Calculated properties

non-crystalline Ge₃₉Se₂₇S₂₂Sb₁₂ by r²SCAN+rVV10 (remark: a learned potential made the glass) -> harmonic vibrational heat capacity per unit mass at 500 K 0.342 kJ/(kg K), harmonic vibrational heat capacity per unit mass at 600 K 0.344 kJ/(kg K)
non-crystalline As₅₀Se₃₃Ga₁₇ by r²SCAN+rVV10 (remark: a learned potential made the glass) -> density 4.76 g/cc
non-crystalline SiO₂–CaO–P₂O₅ (52.6 mol% SiO₂, 42.1 mol% CaO, 5.3 mol% P₂O₅) by r²SCAN+rVV10 (remark: a learned potential made the glass) -> harmonic vibrational heat capacity per unit mass at 500 K 0.913 kJ/(kg K), harmonic vibrational heat capacity per unit mass at 600 K 0.962 kJ/(kg K)
non-crystalline TiO₂–La₂O₃–TeO₂ (23.7 mol% TiO₂, 3.1 mol% La₂O₃, 73.2 mol% TeO₂) by DFT-r2SCAN (remark: a learned potential made the glass) -> static dielectric constant ε0 22.595
non-crystalline Te₅₁Ge₂₆Si₂₃ by r²SCAN+rVV10 (remark: a learned potential made the glass) -> harmonic vibrational heat capacity per unit mass at 100 K 0.187 kJ/(kg K), harmonic vibrational heat capacity per unit mass at 150 K 0.221 kJ/(kg K), harmonic vibrational heat capacity per unit mass at 200 K 0.240 kJ/(kg K), harmonic vibrational heat capacity per unit mass at 250 K 0.251 kJ/(kg K), harmonic vibrational heat capacity per unit mass at room temperature 0.258 kJ/(kg K), harmonic vibrational heat capacity per unit mass at 400 K 0.265 kJ/(kg K)
non-crystalline SiO₂–CaO–Y₂O₃ (70.2 mol% SiO₂, 23.4 mol% CaO, 6.4 mol% Y₂O₃) by DFT-r2SCAN (remark: a learned potential made the glass) -> static dielectric constant ε0 6.916
amorphous Al79Si21 oxynitride with 16% N by DFT-r2SCAN (remark: a learned potential made the glass) -> static dielectric constant ε0 9.149
non-crystalline SnO₂–In₂O₃–Al₂O₃–Ga₂O₃ (45 mol% SnO₂, 21.7 mol% In₂O₃, 19.4 mol% Al₂O₃, 14 mol% Ga₂O₃) by r²SCAN+rVV10 (remark: a learned potential made the glass) -> density 5.68 g/cc
non-crystalline Si₀.₄₂Al₀.₂₃Zr₀.₂₃Sr₀.₁₂O₀.₈₁N₀.₆₄ by r²SCAN+rVV10 (remark: a learned potential made the glass; this method failed its lab check; its conductivities tend to be low) -> kAF (T = 600 K) 1.04 W/m-K
non-crystalline Si₃₆Se₃₆Ge₂₈ by r²SCAN+rVV10 (remark: a learned potential made the glass) -> density 3.93 g/cc
non-crystalline Ge₅₀Se₃₉Sb₁₁ by r²SCAN+rVV10 (remark: a learned potential made the glass) -> average Born effective charge of Ge 1.51 e, average Born effective charge of Sb 1.45 e, average Born effective charge of Se -2.32 e
non-crystalline Se₇₅Ge₁₄Te₁₁ by r²SCAN+rVV10 (remark: a learned potential made the glass) -> density 4.422 g/cc, E-modulus 14.548 GPa, average coordination number Z 2.297, bond length averaged over all bonds 2.416 angstrom, E_form -0.034 eV/atom